Relaxed structures from a DFT study of C on Ge's site at the 90° Shockley partial in Ge (Fd-3m)

They can include metastable forms and reference structures, such as a clean host or a free molecule. Learned potentials proposed many of the starting structures, and made any amorphous part.

The defect in the dipole's cell (CGe575), relaxed in r2SCAN:
576
Lattice="19.6666 -19.7399 -0.006 21.9507 19.7399 -0.0039 0 0 16.0607" pbc="T T T"
Ge 17.187 -13.556 0.05
Ge 24.104 -13.557 0.039
Ge 19.498 -12.734 0.037
Ge 26.369 -12.688 0.027
Ge 12.472 -10.281 0.036
Ge 19.464 -10.275 -0.006
Ge 14.811 -9.449 0
Ge 32.083 6.053 0.047
Ge 27.43 9.462 -0.002
Ge 29.778 10.294 0.033
Ge 15.83 12.7 0.032
Ge 22.71 12.752 0.039
Ge 18.098 13.572 0.042
Ge 25.022 13.576 0.05
Ge 21.935 -16.85 0.103
Ge 17.288 -16.016 0.094
Ge 7.809 -6.941 0.057
Ge 10.145 -6.044 0.051
Ge 10.127 -3.52 0.073
Ge 33.166 -3.018 0.109
Ge 5.275 -2.864 0.117
Ge 36.934 2.88 0.109
Ge 9.034 3.031 0.116
Ge 32.092 3.53 0.067
Ge 4.538 3.731 0.102
Ge 34.417 6.955 0.051
Ge 17.999 16.025 0.1
Ge 24.916 16.039 0.096
Ge 20.269 16.871 0.105
Ge 39.624 -0.408 0.197
Ge 2.582 0.43 0.204
Ge 4.937 -0.404 0.271
Ge 37.268 0.421 0.264
Ge 32.722 -0.639 0.544
Ge 9.484 0.652 0.549
Ge 30.345 -0.658 1.487
Ge 11.863 0.663 1.488
Ge 16.456 -0.437 1.769
Ge 23.401 -0.405 1.822
Ge 18.811 0.408 1.825
Ge 25.762 0.425 1.759
Ge 29.752 -10.225 1.943
Ge 32.08 -7.091 1.931
Ge 25.224 -6.988 1.939
Ge 20.668 -6.166 1.944
Ge 27.524 -6.184 1.914
Ge 20.778 -3.704 1.899
Ge 27.586 -3.745 1.872
Ge 13.739 -3.638 1.902
Ge 29.899 -3.039 1.859
Ge 16.148 -2.895 1.903
Ge 23.109 -2.857 1.885
Ge 19.101 2.863 1.886
Ge 26.078 2.875 1.888
Ge 12.306 3.046 1.86
Ge 28.482 3.641 1.894
Ge 14.621 3.746 1.871
Ge 21.433 3.709 1.897
Ge 14.677 6.189 1.914
Ge 21.543 6.172 1.94
Ge 16.977 6.997 1.939
Ge 23.875 7 1.95
Ge 10.115 7.101 1.936
Ge 12.415 10.234 1.944
Ge 20.663 -13.557 2.05
Ge 22.955 -12.73 2.039
Ge 15.985 -10.272 2.018
Ge 22.912 -10.276 1.992
Ge 18.311 -9.46 2.041
Ge 25.199 -9.433 1.98
Ge 18.342 -7 1.958
Ge 34.352 -6.246 2.04
Ge 13.679 -6.123 1.965
Ge 28.551 6.127 1.956
Ge 7.845 6.259 2.049
Ge 30.912 6.924 2.043
Ge 16.993 9.444 1.981
Ge 30.944 9.434 2.049
Ge 23.911 9.467 1.994
Ge 19.286 10.289 1.994
Ge 26.243 10.285 2.007
Ge 19.25 12.747 2.043
Ge 26.215 12.76 2.05
Ge 18.479 -16.84 2.111
Ge 20.769 -16.009 2.102
Ge 13.676 -13.584 2.07
Ge 16.002 -12.744 2.054
Ge 11.324 -9.423 2.058
Ge 11.317 -6.913 2.05
Ge 6.591 -6.141 2.07
Ge 34.295 -3.814 2.105
Ge 6.507 -3.664 2.111
Ge 36.517 -2.883 2.113
Ge 8.829 -2.767 2.12
Ge 33.385 2.779 2.115
Ge 5.683 2.898 2.121
Ge 35.703 3.682 2.102
Ge 7.905 3.827 2.114
Ge 21.544 13.579 2.054
Ge 21.436 16.038 2.105
Ge 23.728 16.872 2.115
Ge 1.47 -0.4 2.211
Ge 40.736 0.437 2.197
Ge 36.158 -0.43 2.297
Ge 6.047 0.447 2.303
Ge 8.429 -0.324 2.487
Ge 33.777 0.336 2.482
Ge 12.929 -0.315 3.572
Ge 29.28 0.321 3.571
Ge 26.88 -0.416 3.742
Ge 15.329 0.418 3.743
Ge 19.929 -0.424 3.839
Ge 22.281 0.425 3.837
Ge 28.62 -7.027 3.929
Ge 30.937 -6.326 3.927
Ge 24.109 -6.149 3.941
Ge 30.945 -3.924 3.892
Ge 17.3 -3.742 3.926
Ge 24.217 -3.69 3.896
Ge 19.646 -2.881 3.904
Ge 26.535 -2.863 3.872
Ge 12.563 -2.765 3.897
Ge 29.653 2.772 3.894
Ge 15.671 2.866 3.872
Ge 22.566 2.881 3.9
Ge 17.988 3.696 3.896
Ge 24.927 3.708 3.902
Ge 11.257 3.931 3.894
Ge 18.091 6.156 3.941
Ge 11.259 6.333 3.93
Ge 13.575 7.032 3.928
Ge 13.572 9.452 3.949
Ge 26.365 -12.686 4.045
Ge 26.291 -10.254 4.015
Ge 21.772 -9.453 3.995
Ge 28.594 -9.446 3.957
Ge 14.842 -6.973 3.982
Ge 21.801 -6.992 3.959
Ge 17.208 -6.228 3.993
Ge 25.031 6.176 3.952
Ge 20.401 6.997 3.952
Ge 27.385 6.976 3.968
Ge 20.432 9.459 3.995
Ge 27.419 9.461 4.012
Ge 15.863 10.266 3.995
Ge 22.745 10.288 4.007
Ge 29.761 10.294 4.048
Ge 15.834 12.701 4.047
Ge 21.921 -16.812 4.139
Ge 17.29 -16.009 4.11
Ge 24.103 -13.557 4.053
Ge 17.191 -13.549 4.07
Ge 19.504 -12.73 4.052
Ge 12.504 -10.28 4.074
Ge 19.471 -10.278 4.101
Ge 14.866 -9.452 4.053
Ge 7.804 -6.941 4.072
Ge 10.138 -6.04 4.067
Ge 10.122 -3.517 4.088
Ge 33.164 -3.019 4.125
Ge 5.272 -2.858 4.132
Ge 36.936 2.885 4.125
Ge 9.037 3.029 4.131
Ge 32.094 3.53 4.084
Ge 4.536 3.734 4.119
Ge 32.083 6.054 4.063
Ge 34.417 6.957 4.069
Ge 22.711 12.751 4.054
Ge 18.1 13.575 4.058
Ge 25.023 13.573 4.064
Ge 18 16.03 4.118
Ge 24.918 16.036 4.112
Ge 20.27 16.875 4.122
Ge 39.625 -0.401 4.215
Ge 2.574 0.455 4.23
Ge 4.931 -0.395 4.287
Ge 37.269 0.426 4.279
Ge 32.721 -0.64 4.562
Ge 9.486 0.651 4.564
Ge 30.343 -0.66 5.503
Ge 11.863 0.665 5.504
Ge 16.45 -0.421 5.775
Ge 23.4 -0.408 5.838
Ge 18.809 0.412 5.838
Ge 25.76 0.422 5.775
Ge 32.084 -7.09 5.944
Ge 27.516 -6.189 5.932
Ge 20.778 -3.703 5.915
Ge 27.58 -3.75 5.888
Ge 13.733 -3.633 5.914
Ge 29.894 -3.042 5.875
Ge 16.137 -2.871 5.904
Ge 23.107 -2.862 5.901
Ge 19.1 2.866 5.901
Ge 26.076 2.872 5.903
Ge 12.307 3.047 5.876
Ge 28.48 3.639 5.909
Ge 14.621 3.75 5.889
Ge 21.433 3.71 5.911
Ge 14.678 6.191 5.932
Ge 22.952 -12.727 6.05
Ge 29.763 -10.225 5.95
Ge 25.136 -9.436 6.028
Ge 18.373 -7.07 6.027
Ge 25.213 -6.995 5.957
Ge 20.663 -6.164 5.964
Ge 13.671 -6.118 5.977
Ge 28.547 6.125 5.971
Ge 21.543 6.173 5.955
Ge 16.978 6.998 5.955
Ge 23.874 7.001 5.965
Ge 10.117 7.1 5.95
Ge 16.997 9.444 5.997
Ge 23.908 9.467 6.01
Ge 12.424 10.235 5.954
Ge 19.289 10.289 6.009
Ge 26.24 10.285 6.024
Ge 18.483 -16.827 6.127
Ge 20.75 -15.948 6.148
Ge 13.673 -13.582 6.085
Ge 20.635 -13.464 6.109
Ge 15.996 -12.741 6.072
Ge 16.063 -10.278 6.089
Ge 22.821 -10.282 6.052
Ge 11.299 -9.421 6.061
Ge 11.31 -6.911 6.063
Ge 34.356 -6.243 6.055
Ge 6.588 -6.14 6.085
Ge 34.298 -3.809 6.12
Ge 6.505 -3.663 6.125
Ge 36.519 -2.873 6.132
Ge 8.826 -2.766 6.136
Ge 33.388 2.781 6.133
Ge 5.685 2.902 6.137
Ge 35.708 3.687 6.119
Ge 7.908 3.827 6.128
Ge 7.845 6.258 6.063
Ge 30.907 6.923 6.057
Ge 30.927 9.433 6.056
Ge 19.251 12.746 6.058
Ge 26.213 12.759 6.065
Ge 21.545 13.577 6.069
Ge 21.436 16.036 6.119
Ge 23.727 16.867 6.128
Ge 1.468 -0.407 6.223
Ge 40.741 0.446 6.214
Ge 18.472 -9.572 6.297
Ge 36.164 -0.416 6.318
Ge 6.048 0.45 6.317
Ge 8.428 -0.323 6.502
Ge 33.779 0.338 6.497
Ge 12.93 -0.314 7.588
Ge 29.271 0.314 7.585
Ge 26.869 -0.43 7.757
Ge 15.33 0.418 7.759
Ge 28.625 -7.027 7.94
Ge 30.941 -6.325 7.94
Ge 30.946 -3.923 7.906
Ge 17.286 -3.7 7.917
Ge 24.191 -3.727 7.911
Ge 19.644 -2.873 7.915
Ge 26.515 -2.884 7.886
Ge 12.562 -2.764 7.912
Ge 19.928 -0.419 7.852
Ge 22.281 0.428 7.851
Ge 29.647 2.767 7.908
Ge 15.671 2.866 7.889
Ge 22.566 2.884 7.915
Ge 17.988 3.696 7.912
Ge 24.927 3.709 7.917
Ge 11.257 3.931 7.91
Ge 11.259 6.333 7.945
Ge 13.575 7.033 7.944
C 19.469 -10.275 8.026
Ge 26.319 -10.256 8.006
Ge 21.446 -9.572 8.014
Ge 14.8 -9.456 8.031
Ge 28.613 -9.444 7.958
Ge 21.735 -7.073 7.968
Ge 14.836 -6.97 7.987
Ge 17.188 -6.164 7.968
Ge 24.064 -6.205 7.955
Ge 18.091 6.156 7.957
Ge 25.03 6.177 7.967
Ge 20.402 6.997 7.968
Ge 27.385 6.976 7.983
Ge 13.573 9.453 7.964
Ge 20.433 9.459 8.012
Ge 27.418 9.461 8.028
Ge 15.864 10.267 8.01
Ge 22.745 10.288 8.024
Ge 21.929 -16.834 8.133
Ge 17.333 -15.952 8.125
Ge 24.095 -13.55 8.07
Ge 17.234 -13.463 8.079
Ge 26.364 -12.689 8.058
Ge 19.487 -12.382 8.06
Ge 12.46 -10.282 8.067
Ge 7.802 -6.94 8.087
Ge 10.135 -6.039 8.082
Ge 10.121 -3.516 8.103
Ge 33.164 -3.016 8.139
Ge 5.273 -2.861 8.147
Ge 36.966 2.926 8.14
Ge 9.038 3.029 8.147
Ge 32.088 3.527 8.097
Ge 4.536 3.738 8.132
Ge 32.077 6.051 8.077
Ge 34.409 6.955 8.081
Ge 29.759 10.294 8.063
Ge 15.834 12.702 8.062
Ge 22.711 12.751 8.07
Ge 18.102 13.574 8.072
Ge 25.023 13.573 8.08
Ge 18.002 16.029 8.13
Ge 24.918 16.035 8.126
Ge 20.271 16.876 8.135
Ge 39.63 -0.4 8.226
Ge 2.578 0.44 8.235
Ge 4.935 -0.399 8.3
Ge 37.286 0.453 8.293
Ge 32.72 -0.638 8.575
Ge 9.486 0.651 8.58
Ge 30.342 -0.66 9.517
Ge 11.863 0.665 9.521
Ge 18.472 -9.566 9.744
Ge 16.45 -0.421 9.793
Ge 23.401 -0.408 9.849
Ge 25.76 0.422 9.789
Ge 18.373 -7.063 9.923
Ge 27.516 -6.189 9.94
Ge 20.779 -3.702 9.925
Ge 27.58 -3.75 9.901
Ge 13.734 -3.633 9.927
Ge 29.894 -3.041 9.887
Ge 16.138 -2.872 9.92
Ge 23.108 -2.861 9.914
Ge 18.809 0.412 9.854
Ge 19.1 2.866 9.917
Ge 26.076 2.872 9.917
Ge 12.307 3.046 9.892
Ge 28.479 3.639 9.923
Ge 14.621 3.75 9.906
Ge 21.433 3.71 9.927
Ge 14.678 6.191 9.947
Ge 20.633 -13.465 10.035
Ge 16.063 -10.278 9.981
Ge 22.821 -10.283 9.983
Ge 29.763 -10.225 9.962
Ge 25.136 -9.435 9.975
Ge 32.084 -7.09 9.959
Ge 25.212 -6.995 9.963
Ge 20.665 -6.162 9.963
Ge 13.671 -6.118 9.986
Ge 28.547 6.125 9.986
Ge 21.543 6.173 9.971
Ge 16.978 6.998 9.97
Ge 23.874 7.001 9.981
Ge 10.116 7.1 9.964
Ge 16.997 9.444 10.013
Ge 23.908 9.467 10.027
Ge 12.423 10.235 9.969
Ge 19.289 10.289 10.026
Ge 26.24 10.285 10.041
Ge 18.484 -16.828 10.139
Ge 20.751 -15.95 10.1
Ge 13.673 -13.582 10.098
Ge 15.996 -12.74 10.076
Ge 22.95 -12.727 10.076
Ge 11.299 -9.421 10.075
Ge 11.31 -6.911 10.075
Ge 34.356 -6.242 10.069
Ge 6.588 -6.14 10.101
Ge 34.298 -3.809 10.133
Ge 6.505 -3.664 10.141
Ge 36.519 -2.873 10.139
Ge 33.388 2.781 10.141
Ge 5.685 2.901 10.149
Ge 35.707 3.687 10.131
Ge 7.908 3.826 10.142
Ge 7.845 6.258 10.076
Ge 30.907 6.923 10.072
Ge 30.927 9.434 10.073
Ge 19.251 12.746 10.074
Ge 26.213 12.759 10.081
Ge 21.544 13.577 10.084
Ge 21.436 16.035 10.134
Ge 23.727 16.866 10.142
Ge 8.827 -2.766 10.151
Ge 1.468 -0.408 10.234
Ge 40.742 0.445 10.226
Ge 36.165 -0.416 10.319
Ge 6.048 0.45 10.331
Ge 8.428 -0.323 10.517
Ge 33.781 0.339 10.509
Ge 12.93 -0.315 11.603
Ge 29.279 0.321 11.6
Ge 26.88 -0.416 11.771
Ge 15.33 0.417 11.775
Ge 19.472 -10.28 11.949
Ge 17.207 -6.229 11.947
Ge 30.945 -3.923 11.919
Ge 17.3 -3.744 11.912
Ge 24.218 -3.689 11.926
Ge 19.646 -2.882 11.928
Ge 26.535 -2.863 11.901
Ge 12.564 -2.766 11.927
Ge 19.929 -0.425 11.866
Ge 22.281 0.425 11.864
Ge 29.652 2.772 11.922
Ge 15.671 2.865 11.906
Ge 22.566 2.881 11.929
Ge 17.988 3.695 11.929
Ge 24.927 3.708 11.931
Ge 11.257 3.93 11.926
Ge 26.29 -10.254 11.997
Ge 14.865 -9.452 12.007
Ge 21.772 -9.452 12.028
Ge 28.593 -9.446 11.959
Ge 14.841 -6.973 11.992
Ge 21.802 -6.991 11.978
Ge 28.619 -7.027 11.952
Ge 30.937 -6.325 11.953
Ge 24.11 -6.148 11.969
Ge 18.091 6.156 11.973
Ge 25.031 6.176 11.983
Ge 11.259 6.332 11.96
Ge 13.575 7.031 11.96
Ge 20.401 6.997 11.984
Ge 27.385 6.976 11.999
Ge 13.572 9.452 11.979
Ge 20.432 9.459 12.029
Ge 27.419 9.461 12.044
Ge 15.863 10.266 12.025
Ge 22.745 10.288 12.041
Ge 21.922 -16.816 12.127
Ge 17.29 -16.009 12.139
Ge 24.101 -13.558 12.086
Ge 17.191 -13.549 12.09
Ge 19.504 -12.73 12.082
Ge 26.364 -12.686 12.07
Ge 12.502 -10.28 12.06
Ge 7.803 -6.941 12.102
Ge 10.137 -6.041 12.096
Ge 10.123 -3.517 12.118
Ge 32.094 3.53 12.11
Ge 4.536 3.733 12.146
Ge 32.083 6.054 12.091
Ge 34.417 6.957 12.095
Ge 29.76 10.294 12.079
Ge 15.833 12.701 12.077
Ge 22.711 12.751 12.085
Ge 18.1 13.575 12.087
Ge 25.023 13.573 12.096
Ge 18 16.03 12.142
Ge 24.918 16.035 12.141
Ge 20.27 16.875 12.149
Ge 33.165 -3.018 12.153
Ge 5.273 -2.86 12.162
Ge 39.626 -0.402 12.239
Ge 2.575 0.451 12.241
Ge 36.936 2.885 12.155
Ge 9.037 3.029 12.162
Ge 4.931 -0.397 12.314
Ge 37.27 0.426 12.31
Ge 32.723 -0.638 12.588
Ge 9.485 0.651 12.595
Ge 30.346 -0.657 13.532
Ge 11.863 0.663 13.536
Ge 16.455 -0.439 13.799
Ge 25.762 0.425 13.804
Ge 20.778 -3.704 13.941
Ge 27.586 -3.744 13.917
Ge 13.739 -3.639 13.939
Ge 29.899 -3.038 13.903
Ge 16.149 -2.897 13.921
Ge 23.109 -2.857 13.93
Ge 23.401 -0.405 13.866
Ge 18.81 0.408 13.868
Ge 19.1 2.862 13.931
Ge 26.078 2.875 13.932
Ge 12.305 3.045 13.909
Ge 28.482 3.641 13.938
Ge 14.62 3.746 13.923
Ge 21.433 3.708 13.942
Ge 22.912 -10.276 14.042
Ge 29.751 -10.225 13.969
Ge 18.311 -9.461 13.997
Ge 25.199 -9.432 14.024
Ge 32.08 -7.091 13.973
Ge 18.343 -7 13.991
Ge 25.224 -6.988 13.982
Ge 20.668 -6.166 13.983
Ge 27.524 -6.184 13.958
Ge 13.678 -6.124 13.999
Ge 28.55 6.127 14.001
Ge 14.677 6.188 13.964
Ge 21.543 6.172 13.986
Ge 16.977 6.997 13.986
Ge 23.874 7 13.996
Ge 10.114 7.1 13.978
Ge 16.993 9.444 14.029
Ge 23.911 9.467 14.043
Ge 12.414 10.234 13.979
Ge 19.286 10.289 14.041
Ge 20.769 -16.01 14.146
Ge 13.676 -13.583 14.113
Ge 20.663 -13.557 14.098
Ge 16.002 -12.744 14.094
Ge 22.955 -12.73 14.087
Ge 15.985 -10.272 14.05
Ge 11.323 -9.423 14.077
Ge 11.316 -6.914 14.088
Ge 34.352 -6.246 14.084
Ge 6.591 -6.141 14.116
Ge 34.295 -3.814 14.148
Ge 35.703 3.682 14.148
Ge 7.844 6.259 14.089
Ge 30.912 6.924 14.086
Ge 30.943 9.434 14.08
Ge 26.243 10.285 14.058
Ge 19.249 12.747 14.088
Ge 26.215 12.76 14.098
Ge 21.544 13.578 14.099
Ge 21.436 16.037 14.148
Ge 18.479 -16.841 14.155
Ge 6.507 -3.665 14.156
Ge 36.517 -2.883 14.157
Ge 8.829 -2.768 14.167
Ge 1.47 -0.402 14.246
Ge 40.736 0.436 14.243
Ge 33.385 2.78 14.159
Ge 5.683 2.897 14.165
Ge 7.905 3.827 14.155
Ge 23.727 16.87 14.155
Ge 36.159 -0.43 14.341
Ge 6.046 0.447 14.346
Ge 8.428 -0.324 14.532
Ge 33.778 0.337 14.526
Ge 12.932 -0.32 15.618
Ge 29.281 0.322 15.615
Ge 26.881 -0.415 15.787
Ge 15.336 0.399 15.789
Ge 30.948 -3.922 15.936
Ge 17.291 -3.713 15.949
Ge 24.22 -3.687 15.942
Ge 19.647 -2.879 15.946
Ge 26.538 -2.861 15.917
Ge 12.57 -2.771 15.942
Ge 19.93 -0.423 15.883
Ge 22.282 0.428 15.881
Ge 29.652 2.772 15.938
Ge 15.674 2.853 15.919
Ge 22.568 2.883 15.945
Ge 17.989 3.692 15.943
Ge 24.929 3.71 15.947
Ge 11.254 3.932 15.941
Ge 26.332 -10.255 16.037
Ge 21.771 -9.446 16.042
Ge 28.62 -9.444 15.989
Ge 14.833 -6.968 16.017
Ge 21.805 -6.986 15.999
Ge 28.625 -7.025 15.971
Ge 30.941 -6.324 15.97
Ge 17.188 -6.18 16
Ge 24.114 -6.146 15.986
Ge 18.091 6.153 15.987
Ge 25.033 6.177 15.998
Ge 11.256 6.335 15.975
Ge 13.572 7.034 15.974
Ge 20.401 6.996 15.998
Ge 27.389 6.977 16.014
Ge 13.56 9.454 15.994
Ge 20.432 9.459 16.042
Ge 15.855 10.265 16.04
Ge 22.744 10.288 16.054
